{"compound": "Ba₃SiO₅ (tribarium silicate)", "space_group": "I4/mcm, no. 140", "system": "Cs_Ba (8-fold site), substitution level 1/12", "method": "DFT (LDA)", "remark": "doubtful: the moment doesn't fit the electron count, so bands are partly filled on this k-mesh", "net magnetic moment of the simulation cell (spin only) [Bohr magnetons]": 0.725, "largest on-site spin moment [Bohr magnetons]": 0.251}
{"compound": "soluble anhydrite (calcium sulfate)", "space_group": "P6₄22, no. 181", "system": "vanadium incorporated on the S sublattice, substitution level 1/6", "method": "DFT-PBEsol", "net magnetic moment of the simulation cell (spin only) [Bohr magnetons]": 0.999, "largest on-site spin moment [Bohr magnetons]": 0.157}
{"compound": "FeSO4", "space_group": "Pnma", "system": "Ga substituting for Fe, 1 in 8", "method": "r2SCAN+rVV10", "net magnetic moment of the simulation cell (spin only) [Bohr magnetons]": 27, "largest on-site spin moment [Bohr magnetons]": 3.462}
{"compound": "YI₃ (yttrium iodide)", "system": "Hf_Y in a sheet, substitution level 1/8", "method": "vdW-DF-cx", "net magnetic moment of the simulation cell (spin only) [Bohr magnetons]": 1, "largest on-site spin moment [Bohr magnetons]": 0.690}
{"compound": "Fe₂BaF₈", "space_group": "C2, no. 5", "system": "O_F (site 2 of 4), substitution level 1/24", "method": "DFT-PBEsol", "net magnetic moment of the simulation cell (spin only) [Bohr magnetons]": 1, "largest on-site spin moment [Bohr magnetons]": 3.931}
{"compound": "Ag2CoAlF7", "space_group": "Imma", "system": "O substituting for F (next to 2 Co), 1 in 28", "method": "DFT-PBEsol", "net magnetic moment of the simulation cell (spin only) [Bohr magnetons]": 13, "largest on-site spin moment [Bohr magnetons]": 2.675}
{"compound": "β-Y2Si2O7", "space_group": "C2/m", "system": "Li substituting for Si, 1 in 6", "method": "GAM", "net magnetic moment of the simulation cell (spin only) [Bohr magnetons]": 3, "largest on-site spin moment [Bohr magnetons]": 0.697}
{"compound": "Mg₂SiO₄ (magnesium orthosilicate)", "space_group": "Fd-3m, no. 227", "system": "Be_Si, substitution level 1/4", "method": "GAM", "net magnetic moment of the simulation cell (spin only) [Bohr magnetons]": 2, "largest on-site spin moment [Bohr magnetons]": 0.348}
{"compound": "HgRbCsTe", "space_group": "F-43m, no. 216", "system": "Sb_Te, substitution level 1/8", "method": "DFT-PBEsol", "net magnetic moment of the simulation cell (spin only) [Bohr magnetons]": 1}
{"compound": "TaTl₃S₄", "space_group": "I-43m, no. 217", "system": "Mo_Ta, substitution level 1/4", "method": "DFT (LDA)", "net magnetic moment of the simulation cell (spin only) [Bohr magnetons]": 1, "largest on-site spin moment [Bohr magnetons]": 0.555}
{"compound": "ZrGeO₄ (zirconium germanate)", "space_group": "C2/c, no. 15", "system": "Na_Zr, substitution level 1/4", "method": "DFT (r2SCAN)", "net magnetic moment of the simulation cell (spin only) [Bohr magnetons]": 2.999, "largest on-site spin moment [Bohr magnetons]": 0.561}
{"compound": "ScLu₃O₆", "space_group": "R-3, no. 148", "system": "Cd_Sc (site 1 of 2), substitution level 1/4", "method": "DFT (r2SCAN)", "net magnetic moment of the simulation cell (spin only) [Bohr magnetons]": 1, "largest on-site spin moment [Bohr magnetons]": 0.099}
{"compound": "CeIrAlH2", "space_group": "P63/mmc", "system": "neutral Ce-on-Al antisite, 30-atom cell", "method": "HSE03", "remark": "doubtful", "net magnetic moment of the simulation cell (spin only) [Bohr magnetons]": 7.837}
{"compound": "Bi₂Na₂KRb₃", "space_group": "P3m1, no. 156", "system": "Te_Bi (site 1 of 2), substitution level 1/8", "method": "r2SCAN+rVV10", "remark": "doubtful", "net magnetic moment of the simulation cell (spin only) [Bohr magnetons]": 0.250, "largest on-site spin moment [Bohr magnetons]": 0.012}
{"compound": "IrNaK₂Cl₆", "space_group": "I4/m, no. 87", "system": "neutral Hᵢ, 30-atom supercell", "method": "optB88-vdW", "net magnetic moment of the simulation cell (spin only) [Bohr magnetons]": 1, "largest on-site spin moment [Bohr magnetons]": 0.480}
{"compound": "K₃H₂F", "space_group": "I4/mmm, no. 139", "system": "neutral V_H, 30-atom supercell", "method": "mBEEF", "net magnetic moment of the simulation cell (spin only) [Bohr magnetons]": 1.001, "largest on-site spin moment [Bohr magnetons]": 0.010}
{"compound": "AlIn₂PAs₂", "space_group": "P3m1, no. 156", "system": "Ge_As (site 3 of 4), substitution level 1/16", "method": "hybrid DFT (HSE06)", "remark": "doubtful: a missing or small moment may come from starting with too little spin, or none", "net magnetic moment of the simulation cell (spin only) [Bohr magnetons]": 0.000, "largest on-site spin moment [Bohr magnetons]": 0.000}
{"compound": "MnNa₂SiSe₄", "space_group": "P-4, no. 81", "system": "neutral V_Mn (site 2 of 2), 32-atom supercell", "method": "DFT (r2SCAN)", "net magnetic moment of the simulation cell (spin only) [Bohr magnetons]": 5, "largest on-site spin moment [Bohr magnetons]": 4.473}
{"compound": "VBr₂ (vanadium(II) bromide)", "space_group": "P-3m1, no. 164", "system": "neutral Brᵢ, 27-atom supercell", "method": "rVV10", "remark": "not the ground state", "net magnetic moment of the simulation cell (spin only) [Bohr magnetons]": 26, "largest on-site spin moment [Bohr magnetons]": 2.684}
{"compound": "ZnGeO3", "space_group": "Pnma", "system": "P substituting for Zn, 25% P", "method": "AM05", "remark": "doubtful: the moment doesn't fit the electron count, so bands are partly filled on this k-mesh", "net magnetic moment of the simulation cell (spin only) [Bohr magnetons]": 0.800, "largest on-site spin moment [Bohr magnetons]": 0.224}
{"compound": "As2Se3", "space_group": "C2/m", "system": "Nb substituting for As (3-fold site), 1 in 12", "method": "r2SCAN+rVV10", "remark": "doubtful", "net magnetic moment of the simulation cell (spin only) [Bohr magnetons]": 0.500, "largest on-site spin moment [Bohr magnetons]": 0.475}
{"compound": "Na₂MnSiO₄ (sodium manganese silicate)", "space_group": "Pc, no. 7", "system": "neutral V_Na (site 2 of 2), 32-atom supercell", "method": "r2SCAN+rVV10", "net magnetic moment of the simulation cell (spin only) [Bohr magnetons]": 19, "largest on-site spin moment [Bohr magnetons]": 4.091}
{"compound": "UMnO4", "space_group": "Imma", "system": "Cu substituting for Mn, 1 in 4", "method": "DFT (r2SCAN)", "remark": "doubtful: the moment doesn't fit the electron count, so bands are partly filled on this k-mesh", "net magnetic moment of the simulation cell (spin only) [Bohr magnetons]": 15.06, "largest on-site spin moment [Bohr magnetons]": 4.291}
{"compound": "V₅Ba₅O₁₄", "space_group": "P-3m1, no. 164", "system": "Ca_Ba (9-fold site), substitution level 1/5", "method": "hybrid DFT (HSE06)", "remark": "doubtful", "net magnetic moment of the simulation cell (spin only) [Bohr magnetons]": 5, "largest on-site spin moment [Bohr magnetons]": 2.298}